{"compound": "α-cristobalite SiO2(101) with 4.9 single silanols per nm²", "system": "recoil ejection of Si(OH) from the surface, T = 0 K, supercell area 1.63 nm², one trajectory following a 25.19 eV outward normal recoil of the whole Si(OH) species, with its Si atom 1.59 Å deeper than the topmost atom and 3 Si–O bonds to the surface", "method": "r²SCAN molecular dynamics", "force pulling the Si(OH) back (at 58.25 fs) [eV/Å]": 1.30, "force pulling the Si(OH) back (at 71.58 fs) [eV/Å]": 1.09, "force pulling the Si(OH) back (at 86.33 fs) [eV/Å]": 0.39}
{"compound": "gas-phase reaction GaCl3(AsH3) → GaCl3 + AsH3", "method": "a collision-limit estimate on r²SCAN-D4//PBE0-D3(BJ)", "remark": "not checked against measurements", "log10 of an upper bound on the high-pressure rate constant in s⁻¹ (200 °C)": 11.2, "log10 of an upper bound on the high-pressure rate constant in s⁻¹ (300 °C)": 12.2, "log10 of an upper bound on the high-pressure rate constant in s⁻¹ (400 °C)": 12.9}
{"compound": "4H-SiC", "space_group": "P63mc, No. 186", "system": "interstitial Cr, under the most favourable growth conditions for the dopant, Δμ_Cr = -0.01 eV relative to the elemental phase", "method": "r²SCAN with HSE06 band edges", "remark": "a lower state may be missing; an unsure finite-size correction; not checked against measurements", "formation energy with Fermi level at valence band top (charge +3) [eV]": 2.17}
{"compound": "wurtzite GaN with Y on 8.33% of the cation sites", "system": "stress-free, one quasi-random Ga44Y4N48 cell, single domain", "method": "r2SCAN", "remark": "not checked against measurements", "piezoelectric constant e33 [C/m²]": 1.06, "piezoelectric constant e31 [C/m²]": -0.48, "piezoelectric constant e15 [C/m²]": -0.29, "piezoelectric constant e31,f of a clamped film [C/m²]": -0.82}
{"compound": "TaH3Cp adsorbed on N-terminated ε-TaN(10-11)", "method": "rev-vdW-DF2", "remark": "this method missed its lab check", "formation energy (against Ta(s), CH4(g) and H2(g)) [eV]": 1.64}
{"compound": "Si2Cl6/freestanding 1L-MoS2 with V_S in the top S plane at a concentration of 1 per 16 sites of that plane", "system": "non-dissociative adsorption, θ = 0.72 nm⁻²", "method": "RPBE-D3//r²SCAN+rVV10", "remark": "not checked against measurements", "adsorption energy (negative if bound) [eV]": -0.60}
{"compound": "clean Si0.75Ge0.25(001)-2×1, strained to the lattice of Si (−1.0%)", "system": "reaction GeH4(g) → GeH3* + H* (dissociative adsorption) at the two atoms of one dimer (bare Ge and bare Ge), 2.36 nm² cell", "method": "r²SCAN+rVV10", "remark": "not checked against measurements; one random arrangement of the alloy", "adsorption energy before reaction (negative if bound) [eV]": -0.42, "reaction energy (from the separated reactants to the product) [eV]": -1.72}
{"compound": "2H-WSe2", "space_group": "P63/mmc, No. 194", "system": "Pd on the W site", "method": "DD-RSH-CAM", "remark": "less sure for a partly filled d or f shell; a charge may not be stable", "transition level above valence band (-1/-2) [eV]": 1.40, "transition level below conduction band (-1/-2) [eV]": 0.11}
{"compound": "theta-Al2O3", "system": "H hopping between interstitial positions, path: the lowest for long-range travel along one line, charge -1", "method": "HSE06", "remark": "not checked against measurements", "lowest principal value of the saddle's elastic dipole less the ground state's orientation average (positive if it expands the crystal) [eV]": -9.0, "middle principal value of the saddle's elastic dipole less the ground state's orientation average (positive if it expands the crystal) [eV]": 3.7, "highest principal value of the saddle's elastic dipole less the ground state's orientation average (positive if it expands the crystal) [eV]": 10.0}
{"compound": "pristine NiAl(110)", "system": "C atom (bonded to 3 H and N; C-N 1.44 Å) of intact adsorbed Al(NMe2)3, areal coverage of 1.08 per square nanometer", "method": "r²SCAN on r²SCAN+rVV10 geometries", "remark": "the hole is probably overscreened in this small cell", "Bader charge of C (with the core hole, counting its charge) [e]": -0.74, "adsorbate's gain of Bader electrons with the core hole (which overstates the charge transfer)": 0.40}
{"compound": "Si(100)-(2×1), with one OH and one H on each dimer, and every OH on the same side of the row", "system": "reaction O-[C3H9Si]* + MoO2Cl2 → O-MoOCl2(O[C3H9Si])* at a full inhibitor layer of (dimethylamino)trimethylsilane (bound by SiMe3(NMe2) + H* → SiC3H9* + C2H7N; 3.4 per nm²), 1.18 nm² cell, gas at 10 Pa", "method": "transition-state theory on HSE06-D3(BJ)//r²SCAN+rVV10", "remark": "not checked against measurements; the product can fall back, so it assumes a further step that takes 1 s; with estimated vibrations", "log10 of the net rate per site in s⁻¹, ignoring competing reactions (250 °C)": -22.5, "log10 of the net rate per site in s⁻¹, ignoring competing reactions (400 °C)": -18.0, "log10 of the net rate per site in s⁻¹, ignoring competing reactions (550 °C)": -17.0}
{"compound": "TiCp(NH)Cl2 adsorbed on N/Ti-terminated TiN(100)", "method": "rev-vdW-DF2", "remark": "some starts fell apart, so it may be short-lived", "shortest bond from adsorbate Ti to surface Ti [Å]": 3.36, "shortest bond from adsorbate Cl to surface Ti [Å]": 2.63, "shortest bond from adsorbate N to surface Ti [Å]": 2.15, "longest Ti-C bond length within the adsorbate [Å]": 2.39, "C-C bond length within the adsorbate [Å]": 1.42, "longest Ti-Cl bond length within the adsorbate [Å]": 2.38}
{"compound": "fluorine substituting for oxygen in amorphous Ga2O3", "system": "O site, first coordination shell in the undefected structure: 3 Ga at 1.82, 1.91, 1.95 Å", "method": "r2SCAN", "remark": "a learned potential made the glass; not checked against measurements; one site in one model", "reaction energy of filling the O vacancy (negative if favourable) (from ½F2, charge 0 when empty and +1 when filled, Fermi level at the conduction band minimum) [eV]": -4.57, "reaction energy of filling the O vacancy (negative if favourable) (from ½F2, charge +2 when empty and +1 when filled, Fermi level at the conduction band minimum) [eV]": -4.91}
{"compound": "splitting of adsorbed Al(N(CH3)2)2F into surface-bound Al(N(CH3)2)2 and one fluorine adatom on the aluminum-terminated (100) face of RuAl", "method": "optB88-vdW//rev-vdW-DF2", "remark": "the same calculation in rev-vdW-DF2 missed its lab check", "activation barrier from the adsorbed reactant [eV]": 1.18, "energy of the transition state relative to the gas-phase reactant [eV]": -2.30}
{"compound": "single gas-phase pair of neutral F and I atoms", "system": "lowest-lying state found, measured from the free-atom dissociation limit", "method": "scalar-relativistic CCSD(T)", "remark": "not checked against measurements", "interaction energy (1.8 Å apart) [eV]": -2.800}
{"compound": "ordered PbZr0.5Ti0.5O3", "space_group": "R3m, No. 160", "system": "Cr on the Ti site", "method": "r2SCAN", "remark": "this charge state isn't settled", "distance from the Cr atom to its nearest neighbour, O (charge -1) [Å]": 1.99, "displacement of the Cr atom from the lattice site (charge -1) [Å]": 0.10}
{"compound": "non-crystalline In-Zn oxide of metal composition In:Zn = 1:3", "system": "Zn atom (bonded to 4 O; 3.18 Å from the defect) at an O vacancy (charge 0; the missing O was bonded to 2 In and 2 Zn; nearest metals Zn at 1.6 Å, In at 2.0 Å, Zn at 2.2 Å, In at 2.6 Å and Zn at 2.7 Å)", "method": "HSE06 on r²SCAN geometries", "remark": "such values missed their lab check; a learned potential made the glass; it may ionize in a larger cell", "quadrupole coupling C_Q of ⁶⁷Zn [MHz]": 16.2}
{"compound": "free-standing (001) slab of antipolar orthorhombic (Pbca) HfO2 with 6 cation layers", "system": "indexed with a = 10.0 Å, b = 5.2 Å, c = 5.0 Å, coverage of 5 H2O per 52 Å² on each surface", "method": "one-shot HSE06 on r²SCAN+rVV10 orbitals and geometries", "remark": "not checked against measurements; some molecules are loosely bound and turn easily; sensitive to the arrangement of H; the k-mesh can miss a band edge", "ionisation energy (mean of both faces) [eV]": 6.92, "electron affinity (mean of both faces) [eV]": 0.92, "calculated band gap (counting any surface states) [eV]": 6.01}
{"compound": "amorphous In-Ga-Zn oxide (In:Ga:Zn = 1:1:4)", "system": "Zn atom (bonded to 4 O; 2.49 Å from the defect) at an O vacancy holding two H (charge +2; as one H on metal and a hydroxyl; the missing O was bonded to 1 Ga and 2 Zn; nearest metals Ga at 1.8 Å, Zn at 1.9 Å, Zn at 2.9 Å, Ga at 3.3 Å and Zn at 3.4 Å)", "method": "LAK on r²SCAN geometries", "remark": "such values missed their lab check; a learned potential made the glass; the sign means little, as η is near 1", "quadrupole coupling C_Q of ⁶⁷Zn [MHz]": -12.5}
{"compound": "InGaZnO4 (amorphous)", "system": "nearest metal to an H on metal at an O vacancy holding one H (charge -1; with two electrons trapped on metals)", "method": "HSE06 ΔSCF on r²SCAN geometries", "remark": "not checked against measurements; a learned potential made the glass; without the cell's charged background, about 0.2 eV higher per unit of positive charge; some sites may ionize in a larger cell; some sites include a lasting rearrangement of the glass; most sites are probably less stable than at charge +1", "core-level Zn 2p binding-energy shift (relative to its element's mean in the defect-free film, mean over 15 sites where that is Zn) [eV]": 0.13, "core-level Zn 2p binding-energy shift (relative to its element's mean in the defect-free film, lowest of 15 sites where that is Zn) [eV]": -0.17, "core-level Zn 2p binding-energy shift (relative to its element's mean in the defect-free film, highest of 15 sites where that is Zn) [eV]": 0.53, "core-level Zn 2p binding-energy shift (relative to its element's mean in the defect-free film, mean over the 12 sites where it's bonded to 3 O and 1 H) [eV]": 0.14, "core-level Zn 2p binding-energy shift (relative to its element's mean in the defect-free film, mean over the 3 sites where it's bonded to 4 O and 1 H) [eV]": 0.08}
{"compound": "amorphous SiO2 between TiN(001) electrodes with 1.7 more O per nm²", "system": "model's 18 Ti atoms bonded to five N and one O in the electrode in a stack", "method": "PBEsol on r²SCAN geometries", "remark": "atoms' shifts narrowly missed their lab check; one small model of the interface", "mean initial-state Ti 2p binding-energy shift (relative to the mean line inside the electrode) [eV]": 0.46, "lowest initial-state Ti 2p binding-energy shift (relative to the mean line inside the electrode) [eV]": 0.02, "highest initial-state Ti 2p binding-energy shift (relative to the mean line inside the electrode) [eV]": 0.94}
{"compound": "the reaction cyclo[C(CC)CCHCHCH]* → cyclo[CCCHCHCH]* + C2* on Al/Ir-terminated IrAl(110)", "method": "r²SCAN+rVV10//rev-vdW-DF2", "remark": "the same calculation in rev-vdW-DF2 missed its lab check; a much lower path may exist", "activation barrier from the adsorbed reactant [eV]": 1.75}
{"compound": "an extra Ru atom in amorphous Ru80P20", "system": "relaxed from the largest voids, mean over sites", "method": "RPBE on r²SCAN geometries", "remark": "not checked against measurements; a learned potential made the glass", "solution energy (against bulk Ru) [eV]": 0.65, "solution energy at the easiest hop's saddle (against bulk Ru) [eV]": 1.94}
{"compound": "ZB InAs", "system": "Ni on the In site", "method": "HSE06", "remark": "this method missed its lab check", "highest stable charge [e]": 0.00, "lowest stable charge [e]": -1}
{"compound": "MoO(OH)* + H* → MoO* + H2O* step on the (110) surface of Mo", "method": "rev-vdW-DF2", "remark": "the saddle is only one stage's, and another may be higher; DFT didn't follow the whole path", "Mo-O distance in the transition state (breaking bond) [Å]": 3.47, "O-H distance in the transition state (forming bond) [Å]": 0.99, "magnitude of the transition state's imaginary frequency (rigid slab) [cm-1]": 168, "net Bader charge on the adsorbate in the transition state [e]": -0.99, "zero-point correction to the forward barrier [eV]": 0.07}
{"compound": "the aqueous cleavage of the Si-Ge bond of Si(OH)3-GeH3 (a cluster model of SiGe) by HF", "system": "3 further explicit waters, etchant at 1 mol/L, associative path", "method": "LC-ωPBE-D3(BJ)/SMD//B3LYP-D4", "remark": "this method missed its lab check; in ωB97M-V/SMD it lies below a neighboring minimum, so is no barrier from that side", "Gibbs energy of the third transition state relative to the separated reactants (H transfer, 25 °C) [kJ/mol]": 44.8}
{"compound": "isolated slab with 6 metal-atom layers built from bulk P21/c Hf0.5Zr0.5O2 in the (001) orientation", "system": "alternating Hf and Zr planes, 1 O replaced by NH per 27 Å² cell on each surface", "method": "LDA on r²SCAN+rVV10 geometries", "remark": "not checked against measurements", "surface energy (mean of both faces, relative to the crystal and free NH3 and H2O at 0 K) [J/m²]": 2.52, "energy relative to the bulk monoclinic (P21/c) phase and free NH3 and H2O at 0 K [meV per cation]": 697.2, "energy of the crystal that it was cut from relative to the bulk monoclinic (P21/c) phase [meV per cation]": 0.3, "energy change from the bare film (per O replaced by NH, taking up NH3 and giving off H2O, negative if favorable) [eV]": 1.017}
{"compound": "layered La-doped Pca2₁ ZrO2, La on 12.5% of cation sites filling adjacent cation planes ⊥ b in turn, with compensating vacancies on 3.12% of O sites", "system": "Zr28La4O62 cell at zero stress, coherent polarization reversal in which polar layers become spacers and vice versa", "method": "r²SCAN+rVV10", "remark": "not checked against measurements", "switching barrier [meV per formula unit]": 38.9, "energy of the reversed state relative to the start, with the dopants left in place [meV per formula unit]": 31.1, "spontaneous polarization (half the charge switched along c) [μC/cm²]": 37.9}
{"compound": "H2 adsorbed on the Mo/N-terminated (001) surface of β-Mo2N", "method": "optB88-vdW//rev-vdW-DF2", "remark": "the same calculation in rev-vdW-DF2 missed its lab check on binding energies", "harmonic free energy of adsorption at 10 Pa (200 °C) [eV]": 0.48, "harmonic free energy of adsorption at 10 Pa (300 °C) [eV]": 0.69, "harmonic free energy of adsorption at 10 Pa (400 °C) [eV]": 0.89}
{"compound": "h-BN", "space_group": "P63/mmc, No. 194", "system": "Ti on the B site", "method": "r²SCAN+rVV10", "remark": "the spin is unsure", "unpaired electrons (charge +1)": 0.0, "unpaired electrons (charge 0)": 1, "unpaired electrons (charge -1)": 2, "local moment on the Ti atom (charge 0, in its PAW sphere) [μB]": 0.74, "local moment on the Ti atom (charge -1, in its PAW sphere) [μB]": 1.08}
{"compound": "gas-phase PHCl fragmenting into PCl and atomic hydrogen", "method": "ωB97M-V//ωB97X-D3(BJ)", "remark": "not checked against measurements", "bond dissociation energy at 0 K [eV]": 3.08}
{"compound": "clean (110) surface of tungsten", "system": "HfI4 adsorbed on a full inhibitor layer of aniline (bound by aniline → C6H6N* + ½ H2; 2.0 per nm²), 1.48 nm² supercell", "method": "transition-state theory on rev-vdW-DF2//r²SCAN+rVV10", "remark": "not checked against measurements; the inhibitors move aside, over an unknown barrier; with estimated vibrations", "Arrhenius activation energy of molecular desorption (250 °C) [eV]": 2.83, "log10 of the rate constant of molecular desorption in s⁻¹ (150 °C)": -15.0, "log10 of the rate constant of molecular desorption in s⁻¹ (250 °C)": -8.5, "log10 of the rate constant of molecular desorption in s⁻¹ (350 °C)": -4.1}